DFT results

When an O vacancy near the interface of HfO2/SiO2 on Si(001) (model 2) (2.0 Å into the amorphous HfO2 from interface 3, the second interface of SiO2 with HfO2, at a site bonded to 3 Hf) is calculated with TASK (remark: one site in one model; one charge is only metastable; the glass itself may hold the carrier; the defect moves or rebonds away from this site; a lower structure may be missing; the same calculation in HSE06 missed its lab check), the ε(+2/0) − E_VBM, Si is 1.74 eV.

When missing N atom near the interface of a Si3N4 film on Si(001) (3.7 Å into the amorphous Si3N4 from interface 1) is calculated with HISS (remark: one site in one model; the same calculation in HSE06 missed its lab check), the ε(+1/0) − E_VBM, Si is 0.79 eV and the ε(0/-1) − E_VBM, Si is 0.99 eV.